When a (110)-oriented surface of NiCu$_3$ [P4/mmm] (8.8 Å film) is calculated with r2SCAN+rVV10, the work function is 4.81 eV.
When a Ge-for-As substitution in Pd$_4$Cu$_3$As [I4/mmm] (1 in 4) is calculated with HSE, the substitution energy is -0.65 eV.
We ran r²SCAN on a Ga-for-Sb substitution in Au$_2$Sb [P6$_3$/mmc] (1 in 8) and found that its substitution energy is -0.34 eV.
We ran MS0 on a neutral Hf antisite on the Ta site (next to 4 Hf, 4 Si and 7 Ta) in HfTa$_3$Si$_2$ [Fmm2] (36-atom cell, from the pure elements) (remark: doubtful: it includes the strain energy of another functional's geometry) and found that its defect formation energy is -0.36 eV.
We ran PET-MAD-S 1.6 (machine-learned potential) on an I-for-Cl substitution in Sr$_2$HFCl$_2$ [P-4m2] (1 in 16) and found that its substitution energy is 1.67 eV.
When Zn substituting for Au (site 1 of 3) in ScAu3O6 [P-1] (1 in 9) is calculated with PET-OMat-S+D3(BJ) (machine-learned potential), the substitution energy is -1.54 eV.
We ran PET-MAD-S 1.6 (machine-learned potential) on a (100)-oriented surface of La$_2$Pd$_2$Sn [P4/mbm] (11.7 Å film) and found that its surface energy is 1.19 J/m².
When Ru substituting for Ti in B11 TiAu [P4/nmm] (1 in 16) is calculated with GGA-PBEsol, the density of states within about 0.4 eV of the Fermi level is 0.661 states/eV per atom.
We ran GGA-PBEsol on V4InC2As [P-6m2] and found that its calculated band gap is 0.00 eV.
When a Nb-for-Ti substitution in TiTaW$_2$Mo$_4$ [R-3m] (25% Nb) is calculated with r²SCAN, the density of states within about 0.4 eV of the Fermi level is 0.582 states/eV per atom.
We ran GGA-PBEsol on Ba$_2$PtAl$_2$ [R-3m] and found that its lattice constant a is 4.295 Å, its lattice constant c is 30.25 Å, its density is 5.397 g/cm³, its mean distance to the nearest neighbour is 2.882 Å and its shortest distance between two atoms is 2.550 Å.
We ran LDA on the (11-20) surface of MgAu2ZnAl [P3m1] (4.4 Å film) (remark: doubtful: it includes the strain energy of another functional's geometry) and found that its surface energy is 1.22 J/m².